First-principles data

Ti at the Σ17 (530)[001] symmetric tilt grain boundary in bcc Mo, substituting on the most open Mo site, one solute atom per 0.87 nm²
functional: DFT-r2SCAN
remark: this method missed its lab check
dopant or impurity segregation energy, bulk Mo substitutional site as zero (negative if trapped): 0.12 eV

Re at the coincidence interface of Mo(110) with N-terminated TiN(111), one solute atom per 0.98 nm², matched at 14:13 surface cells, rotated by 0.8°, TiN strained by 0.2% and -2.7%
functional: RPBE
remark: not checked against measurements; an idealized interface, with no sites tried inside the TiN
segregation energy at the most stable site, relative to a substitutional site in bulk Mo (negative = favorable segregation): -0.22 eV